{"formula": "tetragonal MgYSn2", "sg": "#123", "xc": "hybrid DFT (HSE06)", "elastic stiffness coefficient c44 [GPa]": 24.13, "VRH Poisson's ratio": 0.325, "speed of sound (longitudinal, polycrystalline) [km/s]": 3.920, "isotropic aggregate VS [km/s]": 1.995, "θD from elastic constants [K]": 228.9}
{"formula": "tetragonal SnSi7", "sg": "#115", "case": "+0.5% biaxial strain in the (001) plane", "xc": "DFT (PBEsol)", "atomic volume [Å3/atom]": 21.7}
{"formula": "tetragonal TaZrCrRu", "sg": "#99", "case": "on the lattice of TaNbCrRu", "xc": "hybrid DFT (HSE06)", "remark": "without LO-TO splitting", "maximum zone-center phonon frequency (no LO-TO splitting) [cm⁻¹]": 303}
{"formula": "rhombohedral cadmium(II) oxide", "sg": "#160", "case": "-1% uniaxial strain along [0001]", "xc": "DFT (PBEsol)", "lowest optical phonon frequency at Γ (imaginary shown as negative) [cm⁻¹]": 44.40}